First-principles data

HSEsol gives the (001) face of V2Al3 [P4_132] (d_slab = 10.0 Å) (remark: doubtful: it includes the strain energy of another functional's geometry) a surface energy of 1.90 J/m².
DFT-PBEsol gives a neutral O vacancy (site 2 of 3) in Sr2HfSnO6 [P21/c] (40-atom cell, from the pure elements) a defect formation enthalpy ΔH_f of 4.76 eV.
hybrid DFT (HSE06) gives CaInGaF6 [P312] a calculated largest eigenvalue gap in the neighborhood of the Fermi level of 5.112 eV and a calculated E_LUMO − E_HOMO of 5.112 eV.
DFT (LDA) predicts that gamma-Nb4N3 has an average DOS within approximately ±0.4 eV of the Fermi level of 0.407 states/eV per atom.
Experiment gives GeO2 (phase not stated) a formation enthalpy of -580 kJ/mol (298 K). DFT-PBEsol gives GeO2 [Pnma] (remark: doubtful: it relaxed to a cell whose proportions differ from the given one's by over 8%) an enthalpy of formation of -1.67 eV atom⁻¹.
DFT (r2SCAN) gives the (100) face of UFe4Sn2 [P4_2/mnm] (d_slab = 7.1 Å) (remark: doubtful) a magnetic moment per atom of 0.83 Bohr magnetons per atom.
HISS predicts that a nanosheet of CoSb2O3Br2 [P-1] (1-layer slab) (remark: not the ground state) has a calculated band gap of 4.01 eV.
hybrid DFT (HSE06) predicts that the (010) face of NbWMo4 [Cmm2] (d_slab = 8.9 Å) (remark: doubtful: it includes the strain energy of another functional's geometry) has a surface energy of 3.23 J/m².